DFT results

Compound & Symmetry & Functional & Result \\
\hline
NaInZrF$_6$ & P312 & G0W0+BSE & binding energy of the lowest direct exciton 1.280 eV; energy of the lowest bright exciton 6.393 eV; refractive index at 589 nm with excitons 1.592 \\
Ag$_9$Li & P4/mmm & PET-OMat-S (machine-learned potential) & bulk modulus 71 GPa \\